Calculated properties

r²SCAN run on Mg4Rh in Pbam finished: ε″ (interband, 0.5 eV) = 54, ε″ (interband, 0.75 eV) = 35, ε″ (interband, 1 eV) = 27, ε″ (interband, 1.25 eV) = 14, ε″ (interband, 1.5 eV) = 13, ε″ (interband, 2 eV) = 14